First-principles data

When the gas-phase reaction MoCpMe(CO)3 + H2 → MoHMe(CO)3 + CpH is calculated with r2SCAN-D4//PBE0-D3(BJ) (remark: not checked against measurements), the molar enthalpy of reaction, Δ_rH_m, at 298 K is 233.7 kJ/mol.

When the gas-phase reaction Si2H6 + NH3 → SiH3(NH2) + SiH4 is calculated with ωB97M-V//PBE0-D3(BJ) (remark: not checked against measurements), the molar enthalpy of reaction, Δ_rH_m, at 298 K is -48.3 kJ/mol, the reaction Gibbs free energy at 298 K and 1 bar is -49 kJ/mol, the reaction Gibbs free energy at 500 K and 1 bar is -49 kJ/mol and the reaction Gibbs free energy at 700 K and 1 bar is -50 kJ/mol.

We ran optB88-vdW//PBE0-D3(BJ) on the gas-phase reaction AlClF2 → AlF2 + Cl (remark: not checked against measurements) and found that its 298 K enthalpy of reaction is 459.5 kJ/mol.

We ran ωB97M-V//ωB97X-D3(BJ) on the vapor-phase conversion of Nb(CH$_3$)$_3$Cl$_2$ and SiH$_2$Cl$_2$ into Nb(CH$_3$)$_2$Cl$_3$ and SiH$_2$ClCH$_3$ by exchange of ligands (remark: not checked against measurements) and found that its H(products) − H(reactants) at 298 K is -61.1 kJ/mol, its Gibbs free energy of reaction at 100 °C and 1 bar is -62.4 kJ/mol, its Gibbs free energy of reaction at 200 °C and 1 bar is -63.4 kJ/mol, its Gibbs free energy of reaction at 300 °C and 1 bar is -64.5 kJ/mol and its Gibbs free energy of reaction at 400 °C and 1 bar is -65.7 kJ/mol.

We ran ωB97M(2)//PBE0-D3(BJ) on the gas-phase reaction SiF4 → SiF3 + F and found that its 298 K enthalpy of reaction is 675.5 kJ/mol.

When the gas-phase protolysis Zn(CH3)2 + N2H4 → Zn(NH2NH)(CH3) + CH4 is calculated with PW6B95-D3(BJ)//ωB97X-D3(BJ), the H(products) − H(reactants) at 298 K is -33.2 kJ/mol.

When the gas-phase reaction Al(C2H5)2(CH3) → AlH(C2H5)(CH3) + C2H4 is calculated with ωB97M(2)//PBE0-D3(BJ) (remark: the same calculation in ωB97M-V missed its lab check), the 298 K enthalpy of reaction is 119.9 kJ/mol.

We ran ωB97M-V//PBE0-D3(BJ) on the gas-phase reaction RhCp(chd) + H2 → RhH(chd) + CpH (chd: 1,3-cyclohexadiene) (remark: not checked against measurements) and found that its molar enthalpy of reaction, Δ_rH_m, at 298 K is 232.3 kJ/mol, its reaction Gibbs free energy at 298 K and 1 bar is 211 kJ/mol, its reaction Gibbs free energy at 500 K and 1 bar is 197 kJ/mol and its reaction Gibbs free energy at 700 K and 1 bar is 183 kJ/mol.

We ran ωB97M(2)//PBE0-D3(BJ) on the gas-phase reaction V(iBu)4 → VH(iBu)3 + Me2C=CH2 (remark: not checked against measurements) and found that its molar enthalpy of reaction, Δ_rH_m, at 298 K is 103.7 kJ/mol.

We ran r2SCAN-D4//ωB97X-D3(BJ) on the gas-phase silylation Ti(N(CH3)2)3Cp + SiH4 → Ti(N(CH3)2)2(SiH3)Cp + HN(CH3)2 (remark: not checked against measurements) and found that its H(products) − H(reactants) at 298 K is 64.1 kJ/mol.

When the gas-phase reaction AsH2(tBu) + H2O → AsH2(OH) + isobutane is calculated with ωB97M-V//PBE0-D3(BJ) (remark: not checked against measurements), the molar enthalpy of reaction, Δ_rH_m, at 298 K is 5.3 kJ/mol, the reaction Gibbs free energy at 298 K and 1 bar is 2 kJ/mol, the reaction Gibbs free energy at 500 K and 1 bar is 0.0 kJ/mol and the reaction Gibbs free energy at 700 K and 1 bar is -1 kJ/mol.

We ran PW6B95-D3(BJ)//ωB97X-D3(BJ) on the addition channel of the gas-phase WO$_2$Cl$_2$ + NH$_3$ reaction leading to W(NH$_2$O)(OH)Cl$_2$ (remark: not checked against measurements; strong spin-orbit coupling is left out) and found that its H(products) − H(reactants) at 298 K is 273.4 kJ/mol.